According to DFT-PBEsol, Pt5NiGe3Si [Amm2] (+0.75% shear strain between [010] and [100]) has an average nearest-neighbor distance of 2.462 Å, a shortest Pt–neighbor distance in the first coordination shell of 2.409 Å and a longest center-to-vertex distance in the Pt coordination polyhedron of 2.979 Å.

According to DFT-PBE, a sheet of Nb2Se3Te (+1% biaxial strain in its plane) has an average nearest-neighbor distance of 2.645 Å, a z_max − z_min of the atomic positions of 3.563 Å, a shortest Se–neighbor distance in the first coordination shell of 2.601 Å and a longest center-to-vertex distance in the Se coordination polyhedron of 2.640 Å.

At the rev-vdW-DF2 level, SnPt2Sb2Te6 [R3m] (-3% biaxial strain in the (0001) plane, other dimensions held) shows an average nearest-neighbor distance of 2.886 Å, a shortest Te–neighbor distance in the first coordination shell of 2.667 Å and a longest center-to-vertex distance in the Te coordination polyhedron of 3.175 Å.

At the DFT-PBE level, In2AlSbAs2 [I-4m2] (-3% biaxial strain in the (001) plane, other dimensions held) shows an average nearest-neighbor distance of 2.581 Å, a shortest As–neighbor distance in the first coordination shell of 2.486 Å and a longest center-to-vertex distance in the As coordination polyhedron of 2.635 Å.

At the DFT (r2SCAN) level, BiAs3Se2Te4 [Imm2] (on the lattice of BiP3Se2Te4) shows an average nearest-neighbor distance of 2.855 Å and an average As-site bond length (6 nearest neighbors) of 2.916 Å.

According to DFT-PBEsol, CdZnNb2S7 [C2] (+1.5% biaxial strain in the (001) plane, other dimensions held) has an average nearest-neighbor distance of 2.294 Å, a shortest S–neighbor distance in the first coordination shell of 2.201 Å and a longest center-to-vertex distance in the S coordination polyhedron of 2.628 Å.

At the DFT-PBE level, AgReO4 [I4_1/a] (remark: doubtful) shows an average nearest-neighbor distance of 1.875 Å.

At the DFT-PBE level, MnAgAl2 [P4/mmm] (on the lattice of MnNiAl2) shows an average nearest-neighbor distance of 2.488 Å and an average Ag-site bond length (12 nearest neighbors) of 2.725 Å.

According to DFT-PBEsol, ordered Mo0.5W0.5O3 [P4mm] (-1.2% biaxial strain in the (110) plane) (remark: doubtful: the cells may differ in a second way, such as a distortion that only some of them made, so their differences needn't come from the stated change) has an average nearest-neighbor distance of 1.809 Å and a longest center-to-vertex distance in the Mo coordination polyhedron of 1.907 Å.

According to PBE+D3(BJ), rhombohedral SbI3 [R-3] (+3% biaxial strain in the (0001) plane, other dimensions held) has an average nearest-neighbor distance of 3.019 Å, a shortest Sb–neighbor distance in the first coordination shell of 3.019 Å and a longest center-to-vertex distance in the Sb coordination polyhedron of 3.080 Å.

According to DFT-PBE, LaGaSc2O6 [R3] (-3.6% biaxial strain in the (10-10) plane, other dimensions held) has an average nearest-neighbor distance of 2.017 Å, a shortest Sc–neighbor distance in the first coordination shell of 2.014 Å and a longest center-to-vertex distance in the Sc coordination polyhedron of 2.199 Å.

At the DFT-PBEsol level, Co2NiPt [I4/mmm] (on the lattice of Co2NiCu) shows an average nearest-neighbor distance of 2.426 Å and an average Pt-site bond length (12 nearest neighbors) of 2.469 Å.

At the DFT-PBEsol level, Hf2ZrNbO8 [Pmm2] (+2% uniaxial strain along [100], other dimensions held) shows an average nearest-neighbor distance of 2.063 Å, a shortest Zr–neighbor distance in the first coordination shell of 2.071 Å and a longest center-to-vertex distance in the Zr coordination polyhedron of 2.087 Å.

According to DFT-PBEsol, WRuO4 [P-42_1m] (+3% biaxial strain in the (001) plane, other dimensions held) has an average nearest-neighbor distance of 1.972 Å, a shortest O–neighbor distance in the first coordination shell of 1.913 Å and a longest center-to-vertex distance in the O coordination polyhedron of 2.106 Å.

At the PBE+D3(BJ) level, Sr2N [R-3m] (on the lattice of Ca2N) shows an average nearest-neighbor distance of 2.484 Å and an average Sr-site bond length (3 nearest neighbors) of 2.484 Å.

According to DFT-PBEsol, IrCo [R-3m] (-2.4% biaxial strain in the (0001) plane, other dimensions held) has an average nearest-neighbor distance of 2.547 Å, a shortest Ir–neighbor distance in the first coordination shell of 2.547 Å and a longest center-to-vertex distance in the Ir coordination polyhedron of 2.572 Å.